First-principles data

When LaRu2In2B (P4/mmm) is calculated with r2SCAN+D3(BJ)+SOC, the N(E) within ~0.4 eV of EF is 0.409 states/eV per atom.
When Nb3SnC (Cmcm) is calculated with vdW-DF, the N(E) within ~0.4 eV of EF is 0.600 states/eV per atom.
When Rh4Ge3Si (Pm) is calculated with r2SCAN+SOC, the N(E) within ~0.4 eV of EF is 0.421 states/eV per atom.
We ran DFT (LDA) on O_N in Ca3GaN (Pm-3m) (1 in 7) (remark: doubtful: the average over energy may be far from the value at the Fermi level itself, and can even change the other way) and found that its N(E) within ~0.4 eV of EF is 0.700 states/eV per atom.
When V_Cu× in FeAgCuO4 (Imma) (28-atom cell) is calculated with DFT-r2SCAN, the N(E) within ~0.4 eV of EF is 0.313 states/eV per atom, the near-EF spin polarization is -41.51 %, the net spin magnetisation per cell is 11 μB and the maximum local spin moment is 2.303 μB.
We ran DFT-r2SCAN on Mo_Ru× (next to 3 Mo, 8 Ru and 1 W) in ordered W0.25Mo0.75Ru3 (P-6m2) (48-atom cell) and found that its N(E) within ~0.4 eV of EF is 0.941 states/eV per atom.
When ZrW2MoSe7S (Pm) is calculated with DFT (LDA), the N(E) within ~0.4 eV of EF is 0.315 states/eV per atom.
When Cu_Sb× (site 3 of 3) in Sr2AgCu3Sb4 (P-4m2) (40-atom cell) is calculated with r2SCAN+D4+SOC, the N(E) within ~0.4 eV of EF is 0.283 states/eV per atom.
When Mn_Ir (4-fold site) in La2Ir3CuP4 (C222) (1 in 9) is calculated with DFT-r2SCAN, the N(E) within ~0.4 eV of EF is 0.343 states/eV per atom, the near-EF spin polarization is -2.25 %, the net spin magnetisation per cell is 4.15 μB and the maximum local spin moment is 3.858 μB.
We ran TM on Ni_Fe× (next to 2 Co, 4 Fe, 5 Ni and 1 Pd) in Fe6Co2PdNi3 (P2/m) (24-atom cell) and found that its N(E) within ~0.4 eV of EF is 0.837 states/eV per atom, its near-EF spin polarization is -51.97 %, its net spin magnetisation per cell is 40.85 μB and its maximum local spin moment is 2.745 μB.
When V_Au× in Co2AuSe4 (I41/amd) (28-atom cell) is calculated with DFT-r2SCAN, the N(E) within ~0.4 eV of EF is 0.475 states/eV per atom.
When V_Pd× in Y5Rh2Pd (Fmmm) (32-atom cell) is calculated with r2SCAN+rVV10, the N(E) within ~0.4 eV of EF is 0.823 states/eV per atom.
We ran DFT-r2SCAN on L12 TaCo3 (remark: doubtful: a missing or small moment may come from starting with too little spin, or none) and found that its N(E) within ~0.4 eV of EF is 0.809 states/eV per atom.
When PdGaAl (I4mm) is calculated with DFT-HSE06, the N(E) within ~0.4 eV of EF is 0.199 states/eV per atom.
When Li substituting for Cu in ZrCuGaGe (P4/nmm) (1 in 8) is calculated with DFT-HSE06, the N(E) within ~0.4 eV of EF is 0.391 states/eV per atom.
When Nb3TiC2Ge2 (P3m1) is calculated with optB88-vdW, the N(E) within ~0.4 eV of EF is 0.476 states/eV per atom.
We ran DFT-HSE06 on V_Hf× in HfRh2Ga (P4/mmm) (32-atom cell) and found that its N(E) within ~0.4 eV of EF is 0.245 states/eV per atom.
When a neutral Sr vacancy (site 1 of 2) in Sr3HfNb2O9 (P4/mmm) (30-atom cell) is calculated with r2SCAN-L, the N(E) within ~0.4 eV of EF is 0.187 states/eV per atom.
We ran r2SCAN+SOC on Sr_Hf (4-fold site) in Hf3Ge2 (P4/mbm) (1 in 18) and found that its N(E) within ~0.4 eV of EF is 0.577 states/eV per atom.
We ran DFT (LDA) on Y substituting for Ta in Ta (Im-3m) (6.25% Y) and found that its N(E) within ~0.4 eV of EF is 1.307 states/eV per atom.
When W2Ni5Pt (P-4m2) (far pair) is calculated with vdW-DF2 (remark: doubtful: the average over energy may be far from the value at the Fermi level itself, and can even change the other way), the N(E) within ~0.4 eV of EF is 0.421 states/eV per atom.
We ran DFT (LDA) on Te_P in SrAu2P (I-4m2) (1 in 9) and found that its N(E) within ~0.4 eV of EF is 0.347 states/eV per atom.
We ran rSCAN on C_Au× in Ta4AuC2P (P-6m2) (32-atom cell) and found that its N(E) within ~0.4 eV of EF is 0.324 states/eV per atom.
We ran DFT-PBEsol on CaPd2GaGe (P4/nmm) and found that its N(E) within ~0.4 eV of EF is 0.524 states/eV per atom.
We ran DFT-r2SCAN on Ag substituting for Zn (5-fold site) in BaPtZn3 (I4mm) (1 in 15) and found that its N(E) within ~0.4 eV of EF is 0.476 states/eV per atom.
We ran DFT-PBEsol on BaSrTiNbO6 (F-43m) (remark: doubtful: the k-mesh, or the interpolation on it, may be too coarse) and found that its N(E) within ~0.4 eV of EF is 0.192 states/eV per atom.
We ran DFT-r2SCAN on Ag_Mn (11-fold site) in Mn2Ge (P63/mmc) (8.33% Ag) and found that its N(E) within ~0.4 eV of EF is 0.579 states/eV per atom, its near-EF spin polarization is -32.84 %, its net spin magnetisation per cell is 38 μB and its maximum local spin moment is 3.698 μB.
When Si_Ga in Cr6GaAs (Pm-3) (1 in 4) is calculated with DFT-r2SCAN, the N(E) within ~0.4 eV of EF is 0.728 states/eV per atom.
When Pd_Al in B2 IrAl (1 in 16) is calculated with DFT-HSE06, the N(E) within ~0.4 eV of EF is 0.146 states/eV per atom.
When Ni substituting for Fe (site 3 of 4) in Fe4Co (P-3m1) (4.17% Ni) is calculated with DFT-r2SCAN, the N(E) within ~0.4 eV of EF is 1.429 states/eV per atom.
We ran DFT-PBEsol on V_Ca× in Sr2CaCu2 (P4/mbm) (30-atom cell) and found that its N(E) within ~0.4 eV of EF is 0.634 states/eV per atom.
We ran vdW-DF-C09 on Ni_Co in Co4InO8 (F-43m) (1 in 8) and found that its N(E) within ~0.4 eV of EF is 0.803 states/eV per atom, its near-EF spin polarization is -14.50 %, its net spin magnetisation per cell is 0.858 μB and its maximum local spin moment is 0.186 μB.